Crystal & Space group & Theory & Onset of strong absorption (10 per μm) [eV] & Reflectance at 589 nm [%] & Refractive index at 589 nm & Extinction coefficient at 589 nm & Refractive index at 193 nm & Extinction coefficient at 193 nm \\
\hline
PbLaBiZrO$_{6}$ & R3 & mBJ & 4.115 & 14.31 & 2.217 & 0.000 & 2.479 & 1.517 \\
Na2Se5 & C2/m & evGW0@r2SCAN & 2.144 & 35.28 & 3.878 & 0.417 & 1.471 & 1.482 \\